DFT results

With r2SCAN + spin-orbit coupling, we obtain for KCuRe$_{2}$O$_{8}$ (potassium copper rhenium oxide) (P$\bar{3}$, no. 147) a spin splitting ΔE$_{VB}$ of 0.00 meV, a k-linear spin-splitting coefficient of the valence band of 0.00 eV Å, a SOC-induced conduction-band spin splitting of 0.00 meV and a spin-splitting strength α in the conduction band of 0.00 eV Å.
Calculations on Li4OCl2 (I4/mmm) with r2SCAN + spin-orbit coupling yield a spin splitting ΔE$_{VB}$ of 0.00 meV, a k-linear spin-splitting coefficient of the valence band of 0.00 eV Å, a SOC-induced conduction-band spin splitting of 0.00 meV and a spin-splitting strength α in the conduction band of 0.00 eV Å.
Calculations on ordered Sr$_{3}$Sb$_{1.5}$P$_{0.5}$ (P2$_{1}$/c, no. 14) with r2SCAN + spin-orbit coupling yield a spin splitting ΔE$_{VB}$ of 0.00 meV, a k-linear spin-splitting coefficient of the valence band of 0.00 eV Å, a SOC-induced conduction-band spin splitting of 0.00 meV and a spin-splitting strength α in the conduction band of 0.00 eV Å.
Calculations on Na2Ba2SrAl4F20 (P21/c) with r2SCAN + spin-orbit coupling yield a spin splitting ΔE$_{VB}$ of 0.00 meV, a k-linear spin-splitting coefficient of the valence band of 0.00 eV Å, a SOC-induced conduction-band spin splitting of 0.00 meV and a spin-splitting strength α in the conduction band of 0.00 eV Å.
With r2SCAN + spin-orbit coupling, we obtain for Cs3Tl2Cl9 (R-3c) a spin splitting ΔE$_{VB}$ of 0.00 meV, a k-linear spin-splitting coefficient of the valence band of 0.00 eV Å, a SOC-induced conduction-band spin splitting of 0.00 meV and a spin-splitting strength α in the conduction band of 0.00 eV Å.
With r2SCAN + spin-orbit coupling, we obtain for CsNaAgCl$_{3}$ (cesium sodium silver chloride) (P2$_{1}$/m, no. 11) a spin splitting ΔE$_{VB}$ of 0.00 meV, a k-linear spin-splitting coefficient of the valence band of 0.00 eV Å, a SOC-induced conduction-band spin splitting of 0.00 meV and a spin-splitting strength α in the conduction band of 0.00 eV Å.
Calculations on Hg2Te2O7 (C2/c) with r2SCAN + spin-orbit coupling yield a spin splitting ΔE$_{VB}$ of 0.00 meV, a k-linear spin-splitting coefficient of the valence band of 0.00 eV Å, a SOC-induced conduction-band spin splitting of 0.00 meV and a spin-splitting strength α in the conduction band of 0.00 eV Å.
Calculations on gamma-CK$_{2}$O$_{3}$ with r2SCAN + spin-orbit coupling yield a spin splitting ΔE$_{VB}$ of 0.00 meV, a k-linear spin-splitting coefficient of the valence band of 0.00 eV Å, a SOC-induced conduction-band spin splitting of 0.00 meV and a spin-splitting strength α in the conduction band of 0.00 eV Å.
Calculations on C13H8AuN3S2 (C2) with r2SCAN + spin-orbit coupling yield a spin splitting ΔE$_{VB}$ of 8 meV and a SOC-induced conduction-band spin splitting of 1 meV.
Calculations on RbGa$_{3}$Cl$_{8}$ (rubidium gallium chloride) (C2/m, no. 12) with r2SCAN + spin-orbit coupling yield a spin splitting ΔE$_{VB}$ of 0.00 meV, a k-linear spin-splitting coefficient of the valence band of 0.00 eV Å, a SOC-induced conduction-band spin splitting of 0.00 meV and a spin-splitting strength α in the conduction band of 0.00 eV Å.
Calculations on RbLiZrF$_{6}$ (rubidium lithium zirconium fluoride) (P$\bar{3}$1c, no. 163) with r2SCAN + spin-orbit coupling yield a spin splitting ΔE$_{VB}$ of 0.00 meV, a k-linear spin-splitting coefficient of the valence band of 0.00 eV Å, a SOC-induced conduction-band spin splitting of 0.00 meV and a spin-splitting strength α in the conduction band of 0.00 eV Å.
Calculations on La$_{3}$Ga$_{5}$O$_{12}$ (lanthanum gallium oxide) (Ia$\bar{3}$d, no. 230) with r2SCAN + spin-orbit coupling yield a spin splitting ΔE$_{VB}$ of 0.00 meV, a k-linear spin-splitting coefficient of the valence band of 0.00 eV Å, a SOC-induced conduction-band spin splitting of 0.00 meV and a spin-splitting strength α in the conduction band of 0.00 eV Å.
With r2SCAN + spin-orbit coupling, we obtain for KMgZnBr$_{5}$ (potassium magnesium zinc bromide) (C2/c, no. 15) a spin splitting ΔE$_{VB}$ of 0.00 meV, a k-linear spin-splitting coefficient of the valence band of 0.00 eV Å, a SOC-induced conduction-band spin splitting of 0.00 meV and a spin-splitting strength α in the conduction band of 0.00 eV Å.
Calculations on CsK2As (Fm-3m) with r2SCAN + spin-orbit coupling yield a spin splitting ΔE$_{VB}$ of 0.00 meV, a k-linear spin-splitting coefficient of the valence band of 0.00 eV Å, a SOC-induced conduction-band spin splitting of 0.00 meV and a spin-splitting strength α in the conduction band of 0.00 eV Å.
Calculations on KZnAuSe$_{2}$ (potassium zinc gold selenide) (Cmme, no. 67) with r2SCAN + spin-orbit coupling yield a spin splitting ΔE$_{VB}$ of 0.00 meV, a k-linear spin-splitting coefficient of the valence band of 0.00 eV Å, a SOC-induced conduction-band spin splitting of 0.00 meV and a spin-splitting strength α in the conduction band of 0.00 eV Å.
Calculations on BaPdCl$_{4}$ (barium palladium chloride) (Pbcn, no. 60) with r2SCAN + spin-orbit coupling yield a spin splitting ΔE$_{VB}$ of 0.00 meV, a k-linear spin-splitting coefficient of the valence band of 0.00 eV Å, a SOC-induced conduction-band spin splitting of 0.00 meV and a spin-splitting strength α in the conduction band of 0.00 eV Å.
With r2SCAN + spin-orbit coupling, we obtain for C14H14BrNO2 (Cc) a spin splitting ΔE$_{VB}$ of 0.00 meV and a SOC-induced conduction-band spin splitting of 0.00 meV.
With r2SCAN + spin-orbit coupling, we obtain for F$_{6}$KSiTl (P312, no. 149) a spin splitting ΔE$_{VB}$ of 0.00 meV and a SOC-induced conduction-band spin splitting of 0.00 meV.
Calculations on BrCdCl$_{3}$Sn (Cmcm, no. 63) with r2SCAN + spin-orbit coupling yield a spin splitting ΔE$_{VB}$ of 0.00 meV, a k-linear spin-splitting coefficient of the valence band of 0.00 eV Å, a SOC-induced conduction-band spin splitting of 0.00 meV and a spin-splitting strength α in the conduction band of 0.00 eV Å.
Calculations on ordered Sb$_{2}$Se$_{1.5}$S$_{1.5}$ (P2$_{1}$/m, no. 11) with r2SCAN + spin-orbit coupling yield a spin splitting ΔE$_{VB}$ of 0.00 meV, a k-linear spin-splitting coefficient of the valence band of 0.00 eV Å, a SOC-induced conduction-band spin splitting of 0.00 meV and a spin-splitting strength α in the conduction band of 0.00 eV Å.
Calculations on K$_{3}$NbS$_{4}$ (potassium niobium sulfide) (Pnma, no. 62) with r2SCAN + spin-orbit coupling yield a spin splitting ΔE$_{VB}$ of 0.00 meV, a k-linear spin-splitting coefficient of the valence band of 0.00 eV Å, a SOC-induced conduction-band spin splitting of 0.00 meV and a spin-splitting strength α in the conduction band of 0.00 eV Å.
With r2SCAN + spin-orbit coupling, we obtain for alpha-O$_{9}$P$_{2}$Zr$_{2}$ a spin splitting ΔE$_{VB}$ of 0.00 meV, a k-linear spin-splitting coefficient of the valence band of 0.00 eV Å, a SOC-induced conduction-band spin splitting of 0.00 meV and a spin-splitting strength α in the conduction band of 0.00 eV Å.
With r2SCAN + spin-orbit coupling, we obtain for proustite Ag$_{3}$AsS$_{3}$ a spin splitting ΔE$_{VB}$ of 0.00 meV, a SOC-induced conduction-band spin splitting of 2 meV and a spin-splitting strength α in the conduction band of 0.13 eV Å.
With r2SCAN + spin-orbit coupling, we obtain for F$_{6}$Hg$_{4}$O (P6$_{3}$mc, no. 186) a spin splitting ΔE$_{VB}$ of 0.00 meV and a SOC-induced conduction-band spin splitting of 0.00 meV.